Calculated properties

| Formula | Symmetry | Case | Functional | Remark | Result |
|---|---|---|---|---|---|
| monoclinic HfO2 | P21/c | N on O's site next to a vacancy of O, on the O site with 4 Hf neighbours at a mean 2.20 Å and the O site with 3 Hf neighbours at a mean 2.08 Å, net spin 1 μB at charge 0 and 0 μB at charge -1, in a metastable form at charge -1 | DFT-r2SCAN | such barriers missed their lab check, and real ones can be far lower | classical electron-capture energy barrier from the crossing of the configuration-coordinate curves, initial charge 0 0.00 eV; electron capture barrier from Marcus theory (initial charge state 0) 0.00 eV |
| β-gallium(III) oxide | C2/m | Pd-for-Ga substitution, Ga site type: 6 × O at mean 2.00 Å, spin polarization 1 μB at q = 0 and 2 μB at q = -1 | HISS | the host also self-traps holes; from an extrapolated curve; such barriers missed their lab check, and real ones can be far lower | ΔEb for hole capture, q = -1 (classical, from potential energy curves along the configuration coordinate) 0.93 eV |